First-principles data

DFT (PBEsol) gives monoclinic FeCSi in C2/m (remark: not the ground state) an avg. 1NN shell distance (C site) of 1.472 Å.